Simulation summary

We ran GGA-PBEsol on YAlO3 with the ilmenite structure (fully relaxed) (remark: not checked against measurements; the ilmenite-type cell's phonons weren't tested) and found that its energy relative to perovskite is 888.7 meV per formula unit.
We ran HSE06 on r²SCAN+rVV10 geometries on defect-pyrochlore-type CdTiO3 (fully relaxed) (remark: not checked against measurements; the defect-pyrochlore cell is probably only metastable; the defect-pyrochlore cell's phonons weren't tested) and found that its energy relative to perovskite is 1454.6 meV per formula unit.
We ran r²SCAN+rVV10 on defect-pyrochlore-type BaZrO3 (fully relaxed) (remark: not checked against measurements; the defect-pyrochlore cell's phonons weren't tested) and found that its energy relative to perovskite is 1593.2 meV per formula unit.
We ran DFT-LDA on NaTaO3 in the hexagonal 4H structure (fully relaxed) (remark: not checked against measurements; the 4H hexagonal cell's phonons weren't tested) and found that its energy relative to perovskite is 710.9 meV per formula unit.
We ran HSE06 on r²SCAN+rVV10 geometries on CaGeO3 with the ilmenite structure (fully relaxed) (remark: not checked against measurements; the ilmenite-type cell's phonons weren't tested) and found that its energy relative to perovskite is -2.5 meV per formula unit.